Simulation summary

According to r2SCAN+D3(BJ), cristobalite-type boron phosphate (+1.5% (001) biaxial strain) has an energy relative to the unstrained cell of 0.494 meV/atom and a mean in-plane stress, positive in tension of 1.344 GPa.

At the GGA-PBE level, ordered W0.5Mo0.5N (space group P3m1) (+1.5% (0001) biaxial strain) (remark: doubtful) shows an energy relative to the unstrained cell of 8.145 meV/atom.

According to PET-MAD-S 1.6 (machine-learned potential), RuCuAl2 (space group Cmmm) (-1.5% biaxial strain in the (100) plane, other dimensions held) has an energy relative to the unstrained cell of 6.992 meV/atom and a mean in-plane stress, positive in tension of -5.950 GPa.

According to PET-OMAD-S+D3(BJ) (machine-learned potential), Bi2Te2S (space group R-3m) (+2.4% biaxial strain in the (0001) plane) has an energy relative to the unstrained cell of 6.128 meV/atom and a mean in-plane stress, positive in tension of 1.289 GPa.